According to r²SCAN+rVV10, Fe$_2$Se$_2$Cl$_{15}$ [P$\bar{1}$] has a volume per atom of 26.4 A^3/atom.